compound, symmetry, system, functional, remark, result
Pd4 Sb1 Sn1, "P4mm, No. 99", in the unit cell of Ag₄SnSb, r2SCAN, -, computed bandgap energy 0.00 eV
Ir2 Pb5, "C2/c, No. 15", -, PET-OMat-S (machine-learned potential), without LO-TO splitting, highest optical phonon frequency at Γ 134 cm⁻¹
Al1 As1 In2 P2, "Cm, No. 8", -, MACE-MPA-0 (machine-learned potential), -, Debye temperature from elastic wave velocities 304.6 K
Cl5 Cs2 Tl1, "I4mm, No. 107", "+1.5% strain along [110], no Poisson relaxation", r2SCAN0, -, computed Eg^dir 4.644 eV; strain energy 0.159 meV/atom; uniaxial stress σ (positive in tension) 0.225 GPa